{"compound": "Na3Ce2VSe6", "space_group": "No. 12", "method": "r2SCAN+rVV10", "resistivity times mean free path along worst axis [×10⁻¹⁶ Ω m²]": 857, "spin polarisation of current [%]": 100}
{"compound": "LaYRu", "space_group": "No. 189", "method": "r2SCAN meta-GGA", "resistivity times mean free path along worst axis [×10⁻¹⁶ Ω m²]": 30.2}
{"compound": "Y2Ga3Al", "space_group": "No. 8", "method": "r2SCAN meta-GGA", "resistivity times mean free path along worst axis [×10⁻¹⁶ Ω m²]": 22.5}
{"compound": "CoNi", "space_group": "No. 166", "method": "r2SCAN meta-GGA", "resistivity times mean free path along worst axis [×10⁻¹⁶ Ω m²]": 8.53, "spin polarisation of current [%]": 50}